{"formula": "Pr1 Zn2", "sg": "Imma", "xc": "isotropic Eliashberg theory in r²SCAN", "r2SCAN superconducting transition temperature from isotropic Eliashberg theory [K]": 4.6}